First-principles data

Calculations on TiBi2H (R3m) with r2SCAN, intrinsic part, bands filled at 300 K yield a σSH (r2SCAN, spin ∥ spin current) of 136 ħ/e S/cm and a σSH (r2SCAN) of 98 ħ/e S/cm.